Computed values

vdW-DF-cx gives Ca7Tl3O2 (Cmmm) a density of 5.59 g/cm³, an energy above competing phases of 8 meV/atom and a states at Fermi level of 0.36 per eV per atom.
r²SCAN gives CuMg3O4 (I4/mmm) a density of 4.48 g/cm³, an energy above competing phases of 45 meV/atom and a cohesive energy of 4.93 eV/atom.
r²SCAN predicts that Ba3Sc4O9 (R-3c) has a density of 5.30 g/cm³ and a cohesive energy of 6.51 eV/atom.
r2SCAN+U predicts that LiNiVO4 (Imma) has a density of 4.36 g/cm³ and an energy above competing phases of -8 meV/atom. Measurements on LiNiVO4 (spinel, Fd-3m) find a density of 4.328 g/cm³ (X-ray density).
r²SCAN gives NaGd2Te3 (C2/m) a density of 6.42 g/cm³, an energy above competing phases of 13 meV/atom, a cohesive energy of 4.22 eV/atom and a states at Fermi level of 0.37 per eV per atom.
r²SCAN gives MnP-type tungsten phosphide a density of 12.28 g/cm³, an energy above competing phases of 32 meV/atom, a cohesive energy of 6.07 eV/atom and a states at Fermi level of 0.37 per eV per atom. Experimentally, it has a density of 12.3 g/cm³ (MnP-type).
GGA-PBEsol predicts that Y2BC2 (I4/mmm) has a density of 5.03 g/cm³, an energy above competing phases of -19 meV/atom and a states at Fermi level of 0.49 per eV per atom.
r²SCAN gives LiGe3SbTe5 (Cm) a density of 5.80 g/cm³, an energy above competing phases of 49 meV/atom and a cohesive energy of 2.92 eV/atom.
r2SCAN+rVV10 gives Ba2GeSe2S2 (Ama2) a density of 4.52 g/cm³, an energy above competing phases of 31 meV/atom and a cohesive energy of 4.51 eV/atom.
r²SCAN gives BaSrGdBiO6 (P-1) a density of 7.27 g/cm³, an energy above competing phases of 13 meV/atom and a cohesive energy of 5.33 eV/atom.
r²SCAN predicts that LuScN2 (R-3m) has a density of 8.35 g/cm³, an energy above competing phases of 22 meV/atom and a cohesive energy of 6.59 eV/atom.
r2SCAN+U predicts that Sr2CrO3Cl (P4/nmm) has a density of 4.72 g/cm³ and an energy above competing phases of -17 meV/atom.
r2SCAN+rVV10 gives Ag2CdSnTe2Se2 (Fmm2) a density of 5.89 g/cm³, an energy above competing phases of 49 meV/atom and a cohesive energy of 2.98 eV/atom.
r²SCAN gives Ca2AuIn (P4/mmm) a density of 6.29 g/cm³, an energy above competing phases of 30 meV/atom, a cohesive energy of 3.19 eV/atom and a states at Fermi level of 0.57 per eV per atom.
r²SCAN gives SrZrF6 (Cmme) a density of 4.41 g/cm³, an energy above competing phases of -9 meV/atom and a cohesive energy of 5.76 eV/atom.
r2SCAN+rVV10 predicts that Li3Zn (I4/mmm) has a density of 2.21 g/cm³, an energy above competing phases of 32 meV/atom, a cohesive energy of 1.70 eV/atom and a states at Fermi level of 0.36 per eV per atom.
rev-vdW-DF2 predicts that ZnInCl3 (P1) has a density of 3.47 g/cm³ and an energy above competing phases of 6 meV/atom.
r²SCAN gives yttrium disilicide (Cmmm) a density of 4.12 g/cm³, an energy above competing phases of 84 meV/atom, a cohesive energy of 5.05 eV/atom and a states at Fermi level of 0.29 per eV per atom. Experimentally, YSi2 (α) has a density of 4.52 g/cm³ (X-ray).
GGA-PBEsol predicts that CaAuP (P6_3/mmc) has a density of 7.33 g/cm³, an energy above competing phases of -95 meV/atom and a states at Fermi level of 0.12 per eV per atom.
r2SCAN+rVV10 predicts that InAl4As5 (Imm2) has a density of 4.19 g/cm³, an energy above competing phases of 6 meV/atom and a cohesive energy of 3.85 eV/atom.
optB86b-vdW predicts that Ti3Mn (Fm-3m) has a density of 5.55 g/cm³, an energy above competing phases of 155 meV/atom and a states at Fermi level of 1.55 per eV per atom.
r²SCAN predicts that CaSn(AsO4)2 (C2/m) has a density of 4.46 g/cm³, an energy above competing phases of 43 meV/atom and a cohesive energy of 4.66 eV/atom.
r²SCAN gives BaMg2O3 (Immm) a density of 4.90 g/cm³, an energy above competing phases of 46 meV/atom and a cohesive energy of 5.19 eV/atom.
r2SCAN+U gives CoRh2O4 (Fd-3m) a density of 7.04 g/cm³ and an energy above competing phases of -44 meV/atom.
r²SCAN predicts that β′-CuZn has a density of 8.61 g/cm³, an energy above competing phases of 2 meV/atom, a cohesive energy of 2.79 eV/atom and a states at Fermi level of 0.23 per eV per atom. As measured, it has a density of 8.32 g/cm³ (zhanghengite, calculated from X-ray cell).
r²SCAN predicts that Sc7Sn3N2 (I4/mmm) has a density of 5.02 g/cm³, an energy above competing phases of 15 meV/atom, a cohesive energy of 5.16 eV/atom and a states at Fermi level of 0.52 per eV per atom.
r²SCAN predicts that BaIn2O4 (P2_1/c) has a density of 6.91 g/cm³, an energy above competing phases of 20 meV/atom and a cohesive energy of 4.75 eV/atom.
r2SCAN+rVV10 gives AuIn5Se4S4 (Cmm2) a density of 5.45 g/cm³, an energy above competing phases of 48 meV/atom and a cohesive energy of 3.46 eV/atom.
r²SCAN predicts that YZrB4 (P6/mmm) has a density of 5.55 g/cm³, an energy above competing phases of -6 meV/atom, a cohesive energy of 6.61 eV/atom and a states at Fermi level of 0.23 per eV per atom.
r2SCAN+U gives KDyCu6O8 (Pm-3) a density of 6.66 g/cm³ and an energy above competing phases of 61 meV/atom.
r²SCAN predicts that Sr8Bi10O27 (R-3) has a density of 7.49 g/cm³, an energy above competing phases of 120 meV/atom and a cohesive energy of 4.33 eV/atom.
r2SCAN+rVV10 gives CuAl5Te8 (P-42m) a density of 4.79 g/cm³, an energy above competing phases of 7 meV/atom and a cohesive energy of 3.53 eV/atom.